Relaxed structures from a DFT study of a regular O atom (as a self-trapping site) near the interface of amorphous Al2O3 on amorphous InGaZn4O7

They can include metastable forms and reference structures, such as a clean host or a free molecule. Learned potentials proposed many of the starting structures, and made any amorphous part.

A periodic cell (Al52Ga11In11O155Zn44, charge +2), relaxed in r2SCAN:
273
Lattice="11 0 0 0 11 0 0 0 25.5228" pbc="T T T"
O 2.186 0.309 0.048
Al 3.624 1.345 0.064
Zn 3.575 4.377 0.054
Zn 0.561 1.329 0.187
O 5.523 3.89 0.178
O 8.57 7.758 0.192
Zn 2.312 6.913 0.303
Al 10.688 4.585 0.358
Zn 10.539 7.904 0.429
Zn 5.099 8.641 0.384
Ga 6.656 0.507 0.504
O 7.008 9.734 0.595
In 7.564 5.83 0.655
O 3.214 8.814 0.789
Zn 8.627 2.322 1.409
O 3.004 5.595 1.456
O 6.026 7.209 1.464
O 3.969 1.868 1.726
O 10.433 1.567 1.839
O 6.889 1.37 2.118
O 7.768 4.006 2.065
O 0.859 7.615 2.115
In 7.76 8.472 2.13
O 10.851 4.484 2.159
In 5.718 3.2 2.267
Zn 4.472 6.512 2.391
Zn 1.355 5.728 2.573
O 8.716 6.639 2.623
Zn 2.366 8.873 2.603
Zn 10.719 10.905 2.773
O 9.549 9.381 2.991
Ga 3.056 0.953 3.057
O 1.682 10.666 3.066
Zn 0.33 2.786 3.172
O 4.87 4.865 3.35
Zn 10.472 7.665 3.526
In 8.949 4.827 3.642
O 3.809 7.907 3.641
O 6.97 9.624 3.686
Zn 6.332 0.623 3.841
O 2.158 2.419 3.832
O 4.407 10.987 3.858
O 5.55 2.481 4.376
Zn 5.282 8.946 4.429
O 1.947 5.488 4.462
Ga 8.686 10.021 4.627
O 10.194 3.367 4.731
In 3.399 3.867 4.661
O 10.311 0.182 4.806
Zn 5.737 5.759 4.849
O 0.943 8.386 4.876
O 9.95 6.324 5.083
Zn 2.624 7.322 5.098
Zn 1.087 10.342 5.111
O 7.561 5.023 5.282
O 7.717 0.463 5.389
O 6.346 7.389 5.607
Zn 4.306 0.526 5.72
In 0.376 4.837 5.761
Zn 9.448 1.576 5.924
Ga 8.136 6.864 5.93
O 8.91 8.666 5.86
In 6.467 3.24 6.146
O 4.657 4.623 6.101
O 2.451 0.218 6.202
O 5.117 9.768 6.197
In 10.765 7.969 6.603
O 1.834 3.578 6.655
O 3.32 7.759 6.87
Zn 6.677 10.802 6.918
Zn 1.522 1.65 6.992
O 5.418 1.453 7.054
O 8.205 2.472 7.152
Zn 5.37 8.19 7.278
O 0.601 6.184 7.439
Zn 2.77 9.605 7.459
O 10.703 1.49 7.578
O 0.786 9.458 7.563
O 8.72 6.867 7.758
Zn 4.686 5.09 7.974
O 6.288 4.048 8.199
Zn 2.361 6.795 8.233
O 6.707 9.54 8.412
Ga 1.986 3.824 8.517
O 5.606 6.736 8.521
Zn 4.237 1.19 8.584
Zn 9.743 2.882 8.567
Zn 0.043 10.854 8.641
Zn 7.003 2.342 8.777
O 2.551 2.095 8.879
Zn 7.315 5.624 8.855
Zn 10.257 5.738 8.932
O 3.863 10.293 8.94
O 3.13 5.114 9.115
In 8.367 8.49 9.169
O 8.801 4.482 9.347
O 0.397 4.01 9.397
O 9.494 10.159 9.665
O 5.706 1.395 9.924
O 2.381 7.712 9.874
O 8.561 2.049 10.054
Zn 5.678 10.217 10.073
O 10.409 7.163 10.243
O 1.147 10.968 10.27
O 7.513 7.058 10.418
Zn 5.505 7.253 10.392
In 2.83 9.597 10.71
Ga 8.546 0.382 10.803
In 2.146 1.697 10.985
Ga 1.059 7.261 11.044
Ga 8.413 3.676 11.114
Zn 3.451 5.107 11.229
O 4.774 8.83 11.235
O 6.59 3.917 11.321
O 7.181 10.316 11.299
Ga 5.404 2.48 11.382
Zn 0.403 4.394 11.368
Zn 10.765 9.99 11.418
O 3.698 3.184 11.471
Zn 8.963 6.936 11.743
O 3.496 0.303 11.8
O 9.601 4.935 11.833
O 4.932 6.144 11.936
O 1.687 5.768 12.026
O 1.174 8.814 12.031
O 0.708 2.658 12.143
O 9.742 0.423 12.181
O 9.4 8.667 12.615
Zn 6.464 5.299 12.768
O 8.437 2.636 12.857
Zn 4.744 7.843 12.995
Zn 7.734 9.589 13.016
O 5.632 1.623 13.107
Ga 10.171 1.99 13.13
Al 4.123 0.524 13.409
O 8.005 6.243 13.585
Zn 0.002 8.582 13.694
Zn 9.658 5.266 13.794
O 3.004 7.525 13.855
Al 1.986 6.067 14.005
Ga 7.104 2.415 14.107
Zn 1.567 2.682 14.137
Zn 4.309 3.258 14.074
O 6.355 8.338 14.083
O 2.717 4.424 14.197
O 0.193 6.666 14.19
O 3.188 1.66 14.267
O 6.18 4.072 14.321
O 4.229 9.973 14.325
O 0.215 1.216 14.379
O 10.504 3.697 14.38
O 7.207 10.661 14.58
O 1.24 9.609 14.83
Al 2.861 8.903 14.94
Al 7.572 7.316 14.963
Al 5.794 9.775 15.253
Al 0.363 10.983 15.541
O 7.806 1.9 15.747
O 9.069 7.801 15.816
O 1.783 5.995 15.941
O 9.708 10.405 15.935
Al 8.131 0.189 15.964
O 4.325 5.688 16.001
Al 0.149 6.718 16.028
O 4.579 3.249 16.143
Al 10.746 3.76 16.105
Al 2.927 4.45 16.122
Al 5.892 4.777 16.053
O 1.483 3.246 16.237
O 6.767 6.391 16.195
O 5.327 0.16 16.543
O 10.097 5.402 16.566
O 3.183 8.389 16.586
O 6.413 8.914 16.686
O 0.884 0.545 17.05
O 7.399 4.165 16.972
Al 9.721 8.956 16.968
Al 4.831 1.784 17.099
O 0.326 8.186 17.059
O 9.844 2.857 17.248
Al 3.521 6.509 17.41
Al 1.614 2.003 17.529
Al 7.951 2.524 17.526
Al 8.573 5.344 17.559
O 7.74 0.05 17.714
Al 6.424 7.46 17.784
Al 1.911 8.643 17.832
O 3.279 1.531 17.927
O 3.039 4.739 17.91
Al 6.09 10.256 17.976
O 6.157 2.346 18.191
O 5.034 6.538 18.424
O 7.796 6.602 18.537
O 2.424 7.194 18.63
O 9.466 9.437 18.661
O 2.205 10.048 18.815
O 1.093 2.947 18.919
O 8.77 1.917 19.111
Al 10.196 3.07 19.117
O 9.185 4.581 19.107
O 5.964 8.817 19.059
Al 8.939 0.153 19.245
Al 3.33 0.343 19.246
O 5.092 0.139 19.319
Al 2.509 4.191 19.489
Al 5.747 3.101 19.716
O 3.944 3.113 20.093
O 6.463 4.697 20.051
O 1.135 5.294 20.075
Al 5.195 5.933 20.083
O 0.722 8.413 20.131
Al 9.992 8.511 20.061
Al 8.182 5.625 20.159
O 10.671 0.259 20.257
Al 2.017 6.963 20.339
Al 1.175 10.146 20.418
O 9.317 7.005 20.465
O 3.57 5.581 20.635
Al 5.038 8.649 20.568
O 7.751 10.801 20.555
O 2.447 0.42 20.784
Al 6.103 0.349 20.865
O 10.54 3.028 20.951
O 3.303 8.345 20.975
O 5.907 2.075 21.145
O 5.856 7.164 21.188
Al 0.573 4.364 21.433
Al 10.746 1.427 21.678
O 9.523 9.191 21.65
O 5.295 9.988 21.664
Al 4.259 2.638 21.845
O 8.377 5.548 22.033
O 2.192 3.764 22.059
O 1.83 6.641 22.146
Al 9.026 7.3 22.195
Al 8.402 10.485 22.231
O 0.953 10.067 22.355
O 9.233 1.127 22.524
Al 3.289 5.341 22.515
Al 2.355 0.318 22.577
Al 2.968 8.082 22.749
O 3.964 1.152 22.77
O 4.717 4.088 22.818
O 6.835 0.327 23.001
O 1.07 1.61 22.952
O 10.794 4.814 22.978
O 7.633 7.936 23.018
Al 5.972 7.227 23.087
O 4.207 6.842 23.163
Al 8.962 4.581 23.349
O 10.431 7.496 23.29
O 7.556 3.384 23.408
Al 10.616 9.316 23.376
Al 5.071 10.575 23.391
O 3.255 9.857 23.503
Al 7.902 1.664 23.551
Al 0.811 6.359 23.66
Al 1.649 3.262 23.785
O 8.964 9.95 23.903
Al 6.042 4.22 24.003
O 2.293 5.099 24.108
O 5.759 8.875 24.105
O 6.524 5.887 24.224
O 1.933 7.875 24.228
Al 7.705 8.89 24.562
O 3.02 2.727 24.776
Al 2.124 9.569 25.027
O 5.053 0.417 25.097
O 0.399 3.163 25.122
O 9.08 4.743 25.137
O 0.299 9.552 25.095
O 8.031 1.48 25.279
O 0.36 6.149 25.444

A periodic cell (Al52Ga11In11O155Zn44), relaxed in r2SCAN:
273
Lattice="11 0 0 0 11 0 0 0 25.5228" pbc="T T T"
O 2.195 0.319 -0.001
Zn 3.59 4.402 0.042
Al 3.638 1.349 0.053
Zn 0.569 1.327 0.2
O 5.545 3.915 0.175
O 8.569 7.747 0.168
Al 10.697 4.58 0.345
Zn 2.264 6.957 0.364
Zn 10.527 7.903 0.426
Zn 5.098 8.629 0.37
Ga 6.661 0.499 0.513
O 7.02 9.729 0.579
In 7.566 5.811 0.66
O 3.218 8.835 0.792
Zn 8.63 2.304 1.421
O 2.999 5.597 1.445
O 6.016 7.194 1.429
O 3.969 1.866 1.713
O 10.434 1.55 1.831
O 6.886 1.361 2.124
O 7.769 3.979 2.067
O 10.859 4.47 2.138
O 0.874 7.599 2.088
In 7.752 8.449 2.119
In 5.712 3.191 2.278
Zn 4.467 6.517 2.386
Zn 1.359 5.7 2.582
O 8.702 6.599 2.572
Zn 2.362 8.889 2.627
Zn 10.719 10.892 2.808
O 9.539 9.358 2.966
O 1.674 10.671 3.046
Ga 3.051 0.945 3.053
Zn 0.334 2.776 3.165
O 4.871 4.87 3.324
Zn 10.48 7.668 3.516
In 8.946 4.813 3.644
O 3.792 7.899 3.629
O 6.949 9.572 3.657
O 2.161 2.425 3.804
O 4.404 10.977 3.829
Zn 6.311 0.614 3.851
O 5.491 2.504 4.39
Zn 5.261 8.948 4.447
O 1.946 5.453 4.452
Ga 8.643 10.002 4.614
O 10.199 3.36 4.708
In 3.426 3.837 4.663
O 10.276 0.156 4.802
Zn 5.733 5.746 4.835
O 0.921 8.362 4.842
O 9.953 6.298 5.049
Zn 2.604 7.29 5.082
Zn 1.018 10.308 5.217
O 7.559 5.009 5.276
O 7.66 0.424 5.365
O 6.341 7.378 5.576
Zn 4.29 0.523 5.704
In 0.376 4.813 5.76
O 8.907 8.631 5.825
Zn 9.419 1.563 5.922
Ga 8.117 6.847 5.915
O 4.641 4.655 6.096
O 2.437 0.239 6.184
In 6.444 3.233 6.185
O 5.044 9.75 6.212
In 10.752 7.926 6.59
O 1.83 3.571 6.668
O 3.249 7.708 6.846
Zn 6.629 10.791 6.913
Zn 1.507 1.644 7.018
O 5.387 1.452 7.059
O 8.185 2.462 7.147
Zn 5.332 8.14 7.248
O 0.563 6.15 7.448
O 0.773 9.487 7.439
Zn 2.82 9.59 7.411
O 10.694 1.476 7.595
O 8.72 6.849 7.737
Zn 4.664 5.112 7.978
O 6.228 4.027 8.217
Zn 2.333 6.781 8.243
O 6.728 9.616 8.436
Zn 9.68 2.865 8.541
Ga 1.966 3.822 8.533
O 5.589 6.747 8.539
Zn 4.209 1.158 8.579
Zn 0.039 10.821 8.614
Zn 6.945 2.332 8.8
Zn 7.288 5.605 8.847
O 2.536 2.094 8.889
O 3.829 10.278 8.94
Zn 10.227 5.704 8.967
O 3.112 5.105 9.137
In 8.308 8.473 9.112
O 0.379 3.989 9.418
O 8.764 4.454 9.367
O 9.497 10.09 9.645
O 2.363 7.691 9.881
O 5.637 1.383 9.962
O 8.533 2.022 10.048
Zn 5.675 10.216 10.089
O 1.133 10.916 10.24
O 10.43 7.106 10.293
O 7.519 7.068 10.424
Zn 5.511 7.255 10.4
Ga 8.547 0.338 10.748
In 2.829 9.583 10.714
In 2.067 1.663 10.955
Ga 8.367 3.634 11.121
Ga 1.08 7.228 11.088
Zn 3.466 5.116 11.227
O 4.762 8.825 11.248
Ga 5.296 2.433 11.419
O 6.539 3.829 11.396
Zn 0.357 4.381 11.383
Zn 10.749 9.875 11.371
O 7.152 10.395 11.355
O 3.61 3.177 11.527
Zn 8.957 6.954 11.748
O 3.436 0.324 11.835
O 9.548 4.887 11.857
O 4.972 6.114 11.964
O 9.76 0.35 12.117
O 0.638 2.617 12.14
O 1.693 5.721 12.051
O 1.196 8.783 12.056
O 9.413 8.648 12.673
Zn 6.504 5.268 12.794
O 8.367 2.544 12.885
Zn 4.859 7.864 12.986
Zn 7.815 9.702 13.035
Ga 10.093 1.883 13.08
O 5.322 1.724 13.284
Al 3.883 0.487 13.511
O 8.014 6.257 13.603
Zn 9.695 5.335 13.793
Zn 0.002 8.638 13.769
O 3.129 7.434 13.856
Zn 4.362 3.393 14.025
Al 2.031 6.039 14.023
Zn 1.439 2.789 14.09
O 6.476 8.443 14.086
Ga 7.052 2.288 14.163
O 2.708 4.352 14.187
O 0.281 6.691 14.224
O 4.284 9.939 14.33
O 2.551 1.13 14.411
O 10.582 3.833 14.407
O 6.25 4.052 14.397
O 10.944 1.328 14.523
O 7.194 10.874 14.548
O 1.399 9.59 14.747
Al 7.695 7.404 14.95
Al 2.966 8.809 14.924
Al 1.086 0.262 15.235
Al 5.865 9.851 15.242
O 7.817 1.954 15.807
O 9.22 7.745 15.83
O 4.282 2.955 15.948
O 9.702 10.381 15.863
Al 8.245 0.244 15.959
Al 6.08 4.918 16.018
O 4.41 5.51 16.017
O 1.896 5.982 15.968
Al 10.745 3.739 16.132
Al 0.223 6.712 16.055
Al 2.973 4.308 16.153
O 6.8 6.525 16.154
O 1.461 3.224 16.283
O 5.302 0.147 16.565
O 3.291 8.337 16.577
O 10.208 5.399 16.671
O 6.541 8.996 16.673
O 1.061 0.478 16.928
Al 9.868 9.033 16.897
O 7.467 4.245 16.996
O 0.439 8.198 17.047
Al 4.775 1.757 17.094
O 9.833 2.867 17.3
Al 3.528 6.422 17.368
Al 7.941 2.547 17.546
Al 1.615 1.956 17.555
Al 8.681 5.372 17.621
O 7.758 0.15 17.728
Al 6.461 7.508 17.758
Al 2.013 8.64 17.805
O 3.096 4.663 17.933
O 3.284 1.546 18.027
Al 6.144 10.296 17.968
O 6.101 2.437 18.128
O 5.063 6.553 18.377
O 7.806 6.613 18.537
O 2.463 7.166 18.611
O 9.521 9.468 18.625
O 2.284 10.01 18.846
O 1.082 2.904 18.948
O 5.969 8.841 19.03
Al 10.192 3.076 19.149
Al 8.956 0.173 19.222
O 8.747 1.951 19.171
O 9.213 4.606 19.174
O 5.149 0.171 19.332
Al 3.378 0.325 19.282
Al 2.507 4.149 19.488
Al 5.732 3.116 19.701
O 6.46 4.707 20.047
Al 5.199 5.95 20.035
Al 10.014 8.532 20.031
O 3.949 3.11 20.135
O 1.151 5.282 20.067
O 0.743 8.401 20.143
Al 8.167 5.656 20.17
O 10.715 0.268 20.252
Al 2.044 6.951 20.318
Al 1.215 10.128 20.419
O 9.313 7.038 20.456
Al 5.056 8.659 20.548
O 3.59 5.591 20.63
O 7.787 10.79 20.551
O 2.479 0.403 20.805
Al 6.149 0.358 20.877
O 10.546 3.034 20.983
O 3.327 8.345 20.972
O 5.945 2.089 21.132
O 5.878 7.171 21.155
Al 0.579 4.376 21.437
O 9.563 9.203 21.645
Al 10.775 1.426 21.677
O 5.319 9.99 21.654
Al 4.307 2.628 21.854
O 8.385 5.574 22.034
O 2.19 3.777 22.058
O 1.847 6.643 22.137
Al 9.051 7.324 22.184
Al 8.433 10.482 22.225
O 0.978 10.065 22.366
O 9.263 1.122 22.531
Al 3.303 5.339 22.5
Al 2.377 0.315 22.589
Al 2.988 8.073 22.742
O 3.995 1.147 22.774
O 4.732 4.085 22.823
O 1.099 1.61 22.949
O 6.856 0.334 22.98
O 10.797 4.836 22.975
O 7.645 7.964 22.987
O 4.233 6.836 23.147
Al 5.994 7.227 23.06
Al 8.97 4.598 23.342
O 10.45 7.502 23.286
O 7.573 3.386 23.396
Al 10.637 9.318 23.373
Al 5.089 10.568 23.384
Al 7.924 1.665 23.548
O 3.28 9.849 23.497
Al 0.835 6.362 23.659
Al 1.673 3.264 23.78
O 8.981 9.949 23.901
Al 6.061 4.228 23.998
O 2.305 5.1 24.099
O 5.772 8.873 24.094
O 6.556 5.893 24.197
O 1.958 7.867 24.228
Al 7.714 8.89 24.553
O 3.05 2.74 24.766
Al 2.139 9.568 25.018
O 5.067 0.416 25.088
O 0.416 3.16 25.11
O 9.085 4.733 25.131
O 0.314 9.543 25.093
O 8.029 1.48 25.277
O 0.358 6.147 25.431

A periodic cell (Al52Ga11In11O155Zn44, charge +1, net moment 1 μB), relaxed in r2SCAN:
273
Lattice="11 0 0 0 11 0 0 0 25.5228" pbc="T T T"
O 2.181 0.311 0.037
Zn 3.571 4.387 0.047
Al 3.621 1.346 0.064
Zn 0.556 1.327 0.195
O 5.52 3.889 0.177
O 8.565 7.755 0.184
Zn 2.278 6.938 0.344
Al 10.685 4.58 0.357
Zn 10.527 7.903 0.427
Zn 5.095 8.637 0.383
Ga 6.652 0.504 0.509
O 7.007 9.732 0.591
In 7.562 5.823 0.658
O 3.212 8.824 0.794
Zn 8.625 2.314 1.419
O 3 5.595 1.453
O 6.021 7.204 1.452
O 3.964 1.866 1.725
O 10.43 1.561 1.841
O 6.883 1.369 2.123
O 7.765 3.996 2.069
O 0.871 7.606 2.104
In 7.759 8.463 2.126
O 10.853 4.478 2.155
In 5.71 3.198 2.272
Zn 4.469 6.513 2.388
Zn 1.358 5.712 2.583
O 8.713 6.623 2.599
Zn 2.368 8.88 2.619
Zn 10.725 10.899 2.789
O 9.551 9.371 2.977
Ga 3.056 0.949 3.063
O 1.683 10.666 3.069
Zn 0.333 2.78 3.173
O 4.874 4.872 3.343
Zn 10.48 7.668 3.523
In 8.949 4.824 3.644
O 3.809 7.905 3.638
O 6.968 9.602 3.674
Zn 6.328 0.62 3.846
O 2.16 2.422 3.825
O 4.41 10.979 3.848
O 5.513 2.493 4.386
Zn 5.28 8.949 4.434
O 1.956 5.477 4.461
Ga 8.675 10.019 4.617
O 10.199 3.367 4.724
In 3.418 3.853 4.666
O 10.304 0.173 4.803
Zn 5.736 5.762 4.848
O 0.943 8.374 4.864
O 9.954 6.314 5.067
Zn 2.625 7.313 5.096
Zn 1.066 10.331 5.159
O 7.562 5.022 5.28
O 7.704 0.454 5.377
O 6.347 7.389 5.607
Zn 4.315 0.534 5.713
In 0.382 4.832 5.758
O 8.916 8.654 5.836
Zn 9.447 1.579 5.919
Ga 8.132 6.864 5.929
O 4.656 4.64 6.104
O 2.461 0.235 6.193
In 6.464 3.241 6.157
O 5.109 9.77 6.2
In 10.761 7.961 6.599
O 1.841 3.582 6.657
O 3.316 7.756 6.863
Zn 6.678 10.805 6.919
Zn 1.529 1.654 7.003
O 5.421 1.458 7.056
O 8.203 2.477 7.149
Zn 5.374 8.194 7.279
O 0.6 6.182 7.433
Zn 2.789 9.612 7.444
O 0.782 9.494 7.494
O 10.71 1.497 7.579
O 8.731 6.875 7.752
Zn 4.686 5.101 7.979
O 6.279 4.052 8.206
Zn 2.364 6.794 8.227
O 6.722 9.543 8.41
Ga 1.989 3.829 8.519
O 5.606 6.744 8.525
Zn 4.243 1.188 8.585
Zn 9.735 2.882 8.557
Zn 0.051 10.857 8.634
Zn 7.005 2.347 8.781
O 2.562 2.105 8.878
Zn 7.314 5.627 8.861
Zn 10.256 5.736 8.934
O 3.869 10.293 8.932
O 3.128 5.123 9.12
In 8.374 8.493 9.178
O 8.801 4.481 9.342
O 0.4 4.016 9.398
O 9.503 10.163 9.661
O 5.709 1.396 9.926
O 2.359 7.731 9.853
O 8.565 2.051 10.059
Zn 5.684 10.216 10.074
O 10.407 7.171 10.233
O 1.162 10.973 10.253
O 7.516 7.056 10.419
Zn 5.51 7.258 10.398
In 2.836 9.604 10.703
Ga 8.554 0.382 10.808
In 2.147 1.699 10.982
Ga 1.057 7.27 11.04
Ga 8.419 3.681 11.112
Zn 3.451 5.108 11.237
O 4.769 8.83 11.238
O 6.595 3.918 11.324
O 7.189 10.318 11.301
Ga 5.409 2.482 11.382
Zn 0.405 4.4 11.368
Zn 10.777 9.999 11.41
O 3.702 3.186 11.471
Zn 8.964 6.941 11.748
O 3.5 0.31 11.797
O 9.604 4.943 11.831
O 4.933 6.141 11.939
O 1.687 5.777 12.022
O 1.18 8.817 12.028
O 0.712 2.664 12.141
O 9.755 0.429 12.181
O 9.394 8.662 12.618
Zn 6.465 5.303 12.771
O 8.442 2.645 12.862
Zn 4.738 7.841 12.995
Zn 7.733 9.584 13.017
O 5.639 1.623 13.106
Ga 10.176 1.994 13.13
Al 4.127 0.529 13.406
O 8.002 6.24 13.594
Zn -0.001 8.587 13.685
Zn 9.661 5.274 13.793
O 3 7.532 13.856
Al 1.987 6.073 14.015
Ga 7.107 2.423 14.107
Zn 1.568 2.688 14.141
Zn 4.308 3.263 14.073
O 6.347 8.328 14.092
O 2.719 4.431 14.199
O 0.196 6.671 14.194
O 3.192 1.665 14.263
O 6.18 4.075 14.323
O 4.227 9.979 14.322
O 0.213 1.228 14.384
O 10.51 3.71 14.381
O 7.205 10.648 14.587
O 1.233 9.614 14.822
Al 2.854 8.913 14.935
Al 7.575 7.315 14.967
Al 5.787 9.768 15.253
Al 0.366 10.992 15.542
O 7.799 1.895 15.749
O 9.068 7.815 15.82
O 1.786 6.001 15.948
O 9.709 10.415 15.94
Al 8.128 0.186 15.965
O 4.332 5.699 15.996
Al 0.152 6.721 16.03
O 4.582 3.249 16.144
Al 10.747 3.767 16.105
Al 2.94 4.452 16.13
Al 5.888 4.781 16.054
O 1.486 3.251 16.239
O 6.81 6.378 16.219
O 5.323 0.16 16.544
O 10.088 5.41 16.566
O 3.185 8.407 16.581
O 6.391 8.906 16.691
O 0.904 0.531 17.045
O 7.387 4.154 16.976
Al 9.73 8.965 16.967
Al 4.83 1.786 17.099
O 0.33 8.19 17.062
O 9.843 2.857 17.241
Al 3.523 6.496 17.414
Al 1.611 1.995 17.519
Al 7.952 2.526 17.525
Al 8.544 5.361 17.539
O 7.736 0.035 17.715
Al 6.425 7.46 17.793
Al 1.921 8.65 17.827
O 3.279 1.536 17.932
O 3.05 4.736 17.915
Al 6.082 10.252 17.974
O 6.156 2.335 18.198
O 5.035 6.544 18.431
O 7.789 6.605 18.559
O 2.428 7.199 18.628
O 9.47 9.433 18.665
O 2.213 10.038 18.834
O 1.088 2.939 18.913
O 8.775 1.909 19.105
Al 10.194 3.072 19.105
O 9.175 4.579 19.091
O 5.973 8.821 19.07
Al 8.938 0.146 19.242
Al 3.324 0.345 19.247
O 5.085 0.134 19.32
Al 2.5 4.182 19.471
Al 5.739 3.099 19.716
O 3.936 3.111 20.097
O 6.458 4.691 20.056
O 1.137 5.29 20.074
Al 5.195 5.931 20.084
O 0.725 8.408 20.144
Al 9.997 8.505 20.062
Al 8.186 5.622 20.153
O 10.672 0.253 20.262
Al 2.025 6.96 20.337
Al 1.181 10.142 20.42
O 9.334 6.994 20.471
O 3.571 5.585 20.641
Al 5.038 8.648 20.571
O 7.75 10.805 20.558
O 2.445 0.425 20.79
Al 6.099 0.347 20.855
O 10.535 3.029 20.946
O 3.306 8.343 20.983
O 5.899 2.07 21.146
O 5.856 7.162 21.192
Al 0.573 4.359 21.431
O 9.519 9.187 21.65
Al 10.743 1.428 21.673
O 5.297 9.989 21.666
Al 4.249 2.635 21.845
O 8.373 5.544 22.032
O 2.191 3.758 22.06
O 1.831 6.64 22.148
Al 9.027 7.295 22.195
Al 8.401 10.485 22.23
O 0.954 10.063 22.361
O 9.233 1.127 22.526
Al 3.287 5.338 22.513
Al 2.351 0.317 22.581
O 3.959 1.151 22.777
O 4.713 4.083 22.82
Al 2.97 8.076 22.754
O 6.837 0.323 23.011
O 1.065 1.609 22.951
O 10.792 4.809 22.976
O 7.633 7.933 23.017
Al 5.972 7.222 23.087
O 4.208 6.835 23.169
Al 8.96 4.577 23.347
O 10.432 7.492 23.29
O 7.554 3.379 23.408
Al 10.616 9.312 23.375
Al 5.071 10.575 23.392
O 3.256 9.853 23.505
Al 7.903 1.66 23.557
Al 0.815 6.355 23.664
Al 1.645 3.26 23.785
O 8.964 9.948 23.902
Al 6.04 4.215 24.003
O 2.286 5.093 24.105
O 5.758 8.871 24.104
O 6.527 5.881 24.221
O 1.936 7.869 24.235
Al 7.702 8.89 24.559
O 3.017 2.73 24.778
Al 2.123 9.569 25.026
O 5.05 0.416 25.099
O 0.395 3.159 25.121
O 9.076 4.736 25.135
O 0.298 9.547 25.095
O 8.029 1.478 25.285
O 0.351 6.145 25.442
